DFT results

orthorhombic yttrium monoaluminate, neutral aluminum-site vacancy (V_Al), Al-rich conditions | r2SCAN | defect formation energy 13.0 eV
Mn5SiB2 (I4/mcm), neutral B vacancy, B-rich | r2SCAN | defect formation energy 2.0 eV
B2 CoFe (Pm-3m), neutral cobalt-site vacancy (V_Co), Co-rich conditions | r2SCAN | defect formation energy 2.0 eV
B1 yttrium monoantimonide, neutral yttrium-site vacancy (V_Y), Y-rich conditions | r2SCAN+rVV10 | defect formation energy 5.4 eV
tungstic oxide (WO3) (P21/c), neutral tungsten-site vacancy (V_W), W-rich conditions | r2SCAN | defect formation energy 13.6 eV
ytterbium oxide chloride (YbOCl) (R-3m), neutral chlorine-site vacancy (V_Cl), Cl-rich conditions | r2SCAN+rVV10 | defect formation energy 2.2 eV
Y4CS (P2/m), neutral carbon-site vacancy (V_C), C-rich conditions | r2SCAN | defect formation energy 1.9 eV
L21 FeCo2Ge, neutral germanium-site vacancy (V_Ge), Ge-rich conditions | r2SCAN (remark: ends as Co on Ge's site beside a vacancy of Co) | defect formation energy 1.6 eV
Bi2Si3O9 (P63/m), neutral oxygen-site vacancy (V_O), O-rich chemical potentials, position 12i, (x, y, z) = (0.08, 0.66, 0.61) | r2SCAN | defect formation energy 4.8 eV
ordered Ga0.25Al0.75N (P-43m), neutral gallium-site vacancy (V_Ga), Ga-rich conditions | r2SCAN | defect formation energy 7.4 eV
Zr4CN3 (Pm-3m), neutral zirconium-site vacancy (V_Zr), 1a position, fractional coordinates 0, 0, 0, zirconium-rich environment | r2SCAN | defect formation energy 3.0 eV
FePrGe3 (I4mm), neutral germanium-site vacancy (V_Ge), 2a position, fractional coordinates 0, 0, 0.56, germanium-rich environment | r2SCAN | defect formation energy 1.4 eV